Calculated properties

## Pt3TeSe5 (Cm)
TM results
remark: doubtful: it includes the strain energy of another functional's geometry
formation energy: -0.35 eV/atom

## Bi2Sb4S4Te5 (Cm, No. 8), 2D form, 1 layer
r2SCAN+D3(BJ) results
formation energy: -0.20 eV/atom

## VMo (P4/nmm, No. 129)
MACE-MPA-0 (machine-learned potential) results
formation energy: -0.09 eV/atom

## LiNbO3-type ZnGeO3
DFT (PBEsol) results
formation energy: -1.62 eV/atom

## Hf2CuGe2 (C2/m)
DFT-LDA results
remark: doubtful: it includes the strain energy of another functional's geometry
formation energy: -0.62 eV/atom

## Y3RuGa3Ge2 (P-62m, No. 189)
DFT (PBEsol) results
formation energy: -0.80 eV/atom

## Mg2SeTe (R-3m)
r2SCAN meta-GGA results
formation energy: -1.19 eV/atom

## Zr6Ti12O (R-3m, No. 166)
DFT (PBEsol) results
formation energy: -0.27 eV/atom